DFT results

CaNiSi2O6 [C2/c] by r2SCAN+U → lowest optical phonon frequency ω<sub>opt</sub>(Γ) 112 cm-1
Al3 Ga2 Ta2 Zn1 [P-4m2] by r2SCAN meta-GGA → G 105 GPa, E 252 GPa
Ca1 Gd4 O7 [C2/m], temperature: 300 by r2SCAN meta-GGA → four-phonon contribution to the total scattering rate of heat-carrying phonons at room temperature (BTE, r2SCAN) 5.4 %, phonon mean free path at 50% cumulative lattice thermal conductivity at room temperature (BTE, r2SCAN) 35.5 nm, lattice thermal conductivity enhancement on isotopic purification at room temperature (r2SCAN) 0.38 %
Ti<sub>4</sub>GaC<sub>3</sub> MAX phase by anisotropic Eliashberg theory in r2SCAN → anisotropic Migdal–Eliashberg critical temperature T<sub>c</sub> (r²SCAN, SOC-corrected where applicable) 0.0 K
In1 Lu1 O3 [P6<sub>3</sub>cm] by r2SCAN meta-GGA → G 65 GPa, E 173 GPa
Au2 Ba1 O4 [I4<sub>1</sub>/a], temperature: 300, mass of: Ba, mass: 40.1 by Boltzmann equation in r2SCAN+U, with Ba's mass set to 40.1 → relative coherence contribution to the lattice thermal conductivity at room temperature (BTE, r2SCAN+U, mass of one element modified) 2.01 %, 4ph share of the total scattering rate of heat-carrying phonons at room temperature (r2SCAN+U phonon BTE, mass substitution on one element) 4.1 %, phonon MFP at 50% κ<sub>L</sub> accumulation at room temperature from the r2SCAN+U BTE with the atomic mass of one element modified 101.2 nm, κ<sub>L</sub> along a at room temperature (r2SCAN+U BTE, one element's mass changed) 10.74 W/(m K), b-axis lattice thermal conductivity κ<sub>l</sub> at room temperature from Boltzmann transport theory in r2SCAN+U, with one element assigned a different mass 10.74 W/(m K), κ<sub>ph</sub> ∥ c (300 K, phonon BTE, r2SCAN+U, mass of one atomic species changed) 14.42 W/(m K)
Bi3 Sr1 [Pm-3m] by r2SCAN meta-GGA → net spin moment 0.0 μB/atom
Ag2Ta4O11 [R-3c] by r2SCAN meta-GGA → G 46 GPa, E 128 GPa
Cr3 Cu2 Se8 Ti1 [R-3m] by r2SCAN meta-GGA (remark: the magnetic order is undecided) → net spin moment 0.6 μB/atom
CsPt2S3 [R-3m] by r2SCAN meta-GGA → largest eigenvalue of κ<sub>lat</sub> (r2SCAN, phonon BTE, T = 300 K) 3.78 W/(m K)
antiperovskite manganese copper nitride by r2SCAN meta-GGA → energy gain of noncollinear order over the lowest collinear state 44.8 meV per magnetic atom, frozen-geometry noncollinear (NCL) energy gain 43.1 meV per magnetic atom, noncoplanar stabilization energy relative to the most stable coplanar or collinear spin configuration 13.5 meV per magnetic atom, energy gain of the lowest magnetic state found (collinear or noncollinear) over the trial's own order 44.8 meV per magnetic atom, angle between the nearest non-collinear spins 85 degrees, m<sub>net</sub> per magnetic atom (spins free to rotate) 2.10 μ_B
ilmenite-type lithium metaarsenate, temperature: 300, carriers: electrons, doping: 19 by r2SCAN meta-GGA → n-type power factor anisotropy at room temperature (AMSET, best-axis peak over worst-axis value at the same doping) 1.6, maximum figure of merit zT under electron doping at room temperature using an assumed lattice thermal conductivity 0.10, deformation potential constant E<sub>1</sub> for electrons 8.6 eV, ε<sub>inf</sub> specified in the AMSET settings 3.4
NaNi2Ge [P63/mmc] by r2SCAN meta-GGA → cell volume per atom 18 Å3/atom
Ca5Al2Bi6 [Pbam] by r2SCAN+rVV10 → plasma frequency ω<sub>p</sub> along a 2.16 eV, plasma frequency along the b axis 0.92 eV, Drude plasma frequency for E ∥ c 1.86 eV, max. eigenvalue of the ω<sub>p</sub> tensor 2.16 eV
CuGaSeS [I212121] by r2SCAN+rVV10 → theoretical min. direct gap 0.94 eV; vs experiment: CuGaSeS (I-42d): optical gap = 1.92 eV (temperature not clearly stated, probably 77 K, absorption)
O11 Te4 Y2 [C2/c], gap: HSE06, wavelength: 589, thickness: 500 by r2SCAN with independent particles and HSE06's gap, at 589 nm → real part of the refractive index at 589 nm (provided the direct gap exceeds the photon energy) 2.11, optical birefringence at λ = 589 nm (provided ħω is below the direct bandgap) 0.256
InSbTe [Pnma], (001) surface by r2SCAN+rVV10 → E<sub>vac</sub> − E<sub>VBM</sub> 5.4 eV
In1 Ir1 Y4 [F-43m] by r2SCAN meta-GGA → cell volume per atom 27 Å3/atom
Bi1 K2 Sn1 [Pbcm] by r2SCAN meta-GGA → mass per unit volume 4.51 g/cc, energy relative to competing phases -15 meV per atom, cohesive energy (E<sub>coh</sub>) 2.26 eV atom⁻¹, electronic DOS g(E<sub>F</sub>) 0.18 per eV per atom
MoRuBe [Ima2] by r2SCAN+rVV10, from the optical spectrum → intraband plasma frequency 4.16 eV
As4 Na1 O12 Y1 [C2/c] by r2SCAN+rVV10 → mass per unit volume 4.22 g/cc, cohesive energy (E<sub>coh</sub>) 4.69 eV atom⁻¹
Mn1 S4 Zn3 [P3m1] by HSE06, on the structure from r2SCAN+rVV10 → clamped-ion dielectric permittivity ε(∞) 5.13
Bi1 Br1 O2 Sr1 [Cmcm] by the Bethe-Salpeter equation for an X-ray absorption spectrum (on r2SCAN's bands) → BSE absorption cross-section at the first O K-edge peak 2.37 Mb
Sc2ZrC2 [R-3m] by r2SCAN meta-GGA → cell volume per atom 16 Å3/atom